yttrium aluminum niobium oxide YAlNb2O8 (C2, #5) | HSE06 (remark: doubtful: it includes the strain energy of another functional's geometry) | energy of mixing from YNbO4 and AlNbO4 in the C2/c structure: 81.05 meV/atom